Calculated properties

planar-constrained hexagonal h-AlN with 8.33% of the cations replaced by Zn and 4.17% by Ta, 0 GPa, Al42Zn4Ta2N48 quasirandom supercell, single configuration by r²SCAN+rVV10 → N effective coordination number 4.6, d_mean(N), bond length 1.956 Å
rocksalt-structured GaN with 33.3% of its cation sites taken by Mg and 16.7% by Ta, 0 GPa, Ga24Mg16Ta8N48 quasirandom supercell, single configuration by r²SCAN+rVV10 → N effective coordination number 5.7, d_mean(N), bond length 2.132 Å
wurtzite-type GaN with magnesium substituted on 4.17% and niobium on 2.08% of the cation sites, 0 GPa, Ga45Mg2NbN48 quasirandom supercell, single configuration by r²SCAN+rVV10 → N effective coordination number 4.0, d_mean(N), bond length 1.949 Å
NaCl-type Al0.83Sc0.17N with Lu substituting 12.5% of the cations, 0 GPa, Al34Sc8Lu6N48 quasirandom supercell, single configuration by r²SCAN+rVV10 → N effective coordination number 5.6, d_mean(N), bond length 2.095 Å